DFT results

PBEsol predicts that BaCaTi$_2$O$_6$ [P4/mmm] (P4/mmm chemical order, 33% hetero-pairs) has a ΔE vs. Fm-3m order of -16.01 meV/atom.

LDA predicts that kesterite-type Cu$_2$ZnGeTe$_4$ ((001) plane strained biaxially by -0.8%) has an energy difference ΔE with respect to the unstrained lattice of 0.857 meV/atom and an average in-plane stress (σ$_{xx}$ + σ$_{yy}$)/2 (tensile > 0) of -0.638 GPa.

MACE-MPA-0 (machine-learned potential) predicts that Li$_2$ZrMoO$_6$ [R3] has a volume per atom of 11.3 Å³ per atom.

PBE gives GaBSb$_2$ [R3m] a density of 5.619 g cm⁻³, a mean distance to the closest neighbouring atom of 2.403 Å, an a-axis length of 4.051 Å, a cell length c of 20.22 Å and an average of the 4 shortest interatomic distances from the Ga site of 2.598 Å.

PBE predicts that WMoIrO9 [P4mm] (remark: doubtful: the average over energy may be far from the value at the Fermi level itself, and can even change the other way) has an electronic density of states near the Fermi level (within about 0.4 eV) of 0.297 states/eV per atom.

PBE gives Hf$_2$ZrTi$_3$H$_6$ [Pm] ([001] axis strained uniaxially by +2.4%) an electronic density of states near the Fermi level (within about 0.4 eV) of 0.603 states/eV per atom, an energy difference ΔE with respect to the unstrained lattice of 3.149 meV/atom and a uniaxial stress σ (positive in tension) of 3.639 GPa.

LDA gives C15 TiCo$_2$ [Fd-3m] a magnetic moment of 0.00 μB/atom.

r²SCAN+D3(BJ)-ATM gives YScGa$_6$N$_8$ [C2/m] an enthalpy of formation of -0.61 eV per atom.